Computed values

## BaMg3(CO3)4 (space group R32, rhombohedral)
r2SCAN meta-GGA results
piezoelectric stress coefficient e_33 maximized over crystal orientation: 0.37 C m⁻²
maximum longitudinal piezoelectric coefficient d_33*: 4.8 pC/N
largest shear piezoelectric strain coefficient: 11.4 pC/N
magnitude of the hydrostatic piezoelectric strain constant: 0.0 pC/N
piezoelectric voltage constant g_33 maximized over crystal orientation: 63.3 mV m/N
(k_t²)_max: 1.0 %

## Na2CoGeO4 (space group Pc, monoclinic)
r2SCAN+U and HSE06 results
piezoelectric stress coefficient e_33 maximized over crystal orientation: 0.93 C m⁻²
maximum longitudinal piezoelectric coefficient d_33*: 18.1 pC/N
largest shear piezoelectric strain coefficient: 26.7 pC/N
magnitude of the hydrostatic piezoelectric strain constant: 4.3 pC/N
piezoelectric voltage constant g_33 maximized over crystal orientation: 224 mV m/N
(k_t²)_max: 12.8 %

## α-cristobalite germania (space group P41212, tetragonal)
r2SCAN meta-GGA results
piezoelectric stress coefficient e_33 maximized over crystal orientation: 0.00 C m⁻²
maximum longitudinal piezoelectric coefficient d_33*: 0.0 pC/N
largest shear piezoelectric strain coefficient: 0.4 pC/N
magnitude of the hydrostatic piezoelectric strain constant: 0.0 pC/N
piezoelectric voltage constant g_33 maximized over crystal orientation: 0.0 mV m/N
(k_t²)_max: 0.0 %

## Cu2Mg(PO4)2 (space group P1)
r2SCAN and HSE06 results
piezoelectric stress coefficient e_33 maximized over crystal orientation: 0.58 C m⁻²
maximum longitudinal piezoelectric coefficient d_33*: 6.3 pC/N
largest shear piezoelectric strain coefficient: 9.9 pC/N
magnitude of the hydrostatic piezoelectric strain constant: 5.9 pC/N
piezoelectric voltage constant g_33 maximized over crystal orientation: 91.2 mV m/N
(k_t²)_max: 4.7 %

## NiP2O7 (space group P21, monoclinic)
r2SCAN+U results
piezoelectric stress coefficient e_33 maximized over crystal orientation: 0.45 C m⁻²
maximum longitudinal piezoelectric coefficient d_33*: 4.1 pC/N
largest shear piezoelectric strain coefficient: 8.9 pC/N
magnitude of the hydrostatic piezoelectric strain constant: 0.7 pC/N
piezoelectric voltage constant g_33 maximized over crystal orientation: 43.2 mV m/N
(k_t²)_max: 1.5 %

## RhTaO4 (space group I41md)
r2SCAN meta-GGA results
piezoelectric stress coefficient e_33 maximized over crystal orientation: 0.73 C m⁻²
maximum longitudinal piezoelectric coefficient d_33*: 2.3 pC/N
largest shear piezoelectric strain coefficient: 5.1 pC/N
magnitude of the hydrostatic piezoelectric strain constant: 1.5 pC/N
piezoelectric voltage constant g_33 maximized over crystal orientation: 13.0 mV m/N
(k_t²)_max: 0.8 %

## BiTeI (space group P3m1)
r2SCAN+rVV10 and r2SCAN results
piezoelectric stress coefficient e_33 maximized over crystal orientation: 0.28 C m⁻²
maximum longitudinal piezoelectric coefficient d_33*: 15.5 pC/N
largest shear piezoelectric strain coefficient: 31.9 pC/N
magnitude of the hydrostatic piezoelectric strain constant: 11.1 pC/N
piezoelectric voltage constant g_33 maximized over crystal orientation: 117 mV m/N
(k_t²)_max: 3.2 %

## LaSiO3F (space group P-62c, hexagonal)
r2SCAN meta-GGA results
piezoelectric stress coefficient e_33 maximized over crystal orientation: 0.65 C m⁻²
maximum longitudinal piezoelectric coefficient d_33*: 8.0 pC/N
largest shear piezoelectric strain coefficient: 16.0 pC/N
magnitude of the hydrostatic piezoelectric strain constant: 0.0 pC/N
piezoelectric voltage constant g_33 maximized over crystal orientation: 68.1 mV m/N
(k_t²)_max: 2.2 %

## AgMgVO4 (space group I-4)
r2SCAN meta-GGA results
piezoelectric stress coefficient e_33 maximized over crystal orientation: 0.24 C m⁻²
maximum longitudinal piezoelectric coefficient d_33*: 7.2 pC/N
largest shear piezoelectric strain coefficient: 20.2 pC/N
magnitude of the hydrostatic piezoelectric strain constant: 0.0 pC/N
piezoelectric voltage constant g_33 maximized over crystal orientation: 114 mV m/N
(k_t²)_max: 1.1 %

## La2GeMoO8 (space group I-4, tetragonal)
r2SCAN meta-GGA results
piezoelectric stress coefficient e_33 maximized over crystal orientation: 1.09 C m⁻²
maximum longitudinal piezoelectric coefficient d_33*: 22.1 pC/N
largest shear piezoelectric strain coefficient: 65.0 pC/N
magnitude of the hydrostatic piezoelectric strain constant: 0.0 pC/N
piezoelectric voltage constant g_33 maximized over crystal orientation: 124 mV m/N
(k_t²)_max: 4.4 %

## KIO3 (potassium iodate) (space group R3c, rhombohedral)
r2SCAN meta-GGA results
piezoelectric stress coefficient e_33 maximized over crystal orientation: 1.36 C m⁻²
maximum longitudinal piezoelectric coefficient d_33*: 73.5 pC/N
largest shear piezoelectric strain coefficient: 66.3 pC/N
magnitude of the hydrostatic piezoelectric strain constant: 47.4 pC/N
piezoelectric voltage constant g_33 maximized over crystal orientation: 436 mV m/N
(k_t²)_max: 47.0 %

## stannite copper zinc germanium sulfide
r2SCAN meta-GGA results
piezoelectric stress coefficient e_33 maximized over crystal orientation: 0.09 C m⁻²
maximum longitudinal piezoelectric coefficient d_33*: 0.9 pC/N
largest shear piezoelectric strain coefficient: 1.9 pC/N
magnitude of the hydrostatic piezoelectric strain constant: 0.0 pC/N
piezoelectric voltage constant g_33 maximized over crystal orientation: 9.2 mV m/N
(k_t²)_max: 0.1 %

## orthorhombic ZnSiN2 (space group Pna21)
r2SCAN meta-GGA results
piezoelectric stress coefficient e_33 maximized over crystal orientation: 0.73 C m⁻²
maximum longitudinal piezoelectric coefficient d_33*: 2.2 pC/N
largest shear piezoelectric strain coefficient: 3.3 pC/N
magnitude of the hydrostatic piezoelectric strain constant: 0.3 pC/N
piezoelectric voltage constant g_33 maximized over crystal orientation: 24.5 mV m/N
(k_t²)_max: 1.3 %

## Fe2SeS3 (space group Pm, monoclinic)
r2SCAN meta-GGA results
piezoelectric stress coefficient e_33 maximized over crystal orientation: 0.19 C m⁻²
maximum longitudinal piezoelectric coefficient d_33*: 0.5 pC/N
largest shear piezoelectric strain coefficient: 0.7 pC/N
magnitude of the hydrostatic piezoelectric strain constant: 0.7 pC/N
piezoelectric voltage constant g_33 maximized over crystal orientation: 2.7 mV m/N
(k_t²)_max: 0.0 %

## stannite-type CuZn2InS4
r2SCAN meta-GGA results
piezoelectric stress coefficient e_33 maximized over crystal orientation: 0.21 C m⁻²
maximum longitudinal piezoelectric coefficient d_33*: 2.3 pC/N
largest shear piezoelectric strain coefficient: 5.3 pC/N
magnitude of the hydrostatic piezoelectric strain constant: 0.0 pC/N
piezoelectric voltage constant g_33 maximized over crystal orientation: 27.2 mV m/N
(k_t²)_max: 0.4 %

## orthorhombic MgGeN2 (space group Pna21)
r2SCAN meta-GGA results
piezoelectric stress coefficient e_33 maximized over crystal orientation: 1.25 C m⁻²
maximum longitudinal piezoelectric coefficient d_33*: 6.1 pC/N
largest shear piezoelectric strain coefficient: 8.2 pC/N
magnitude of the hydrostatic piezoelectric strain constant: 0.6 pC/N
piezoelectric voltage constant g_33 maximized over crystal orientation: 64.5 mV m/N
(k_t²)_max: 6.1 %